Within HSE03, the TiMoAl₂(010) surface [No. 44] (10.5 Å thick) is found to have a density of states N(E) averaged over approximately E_F ± 0.2 eV of 0.527 states/eV per atom. Within r²SCAN, HfZr₂Pt₃Al₃ [No. 38] is found to have a ΔE_f of -1.15 eV/atom.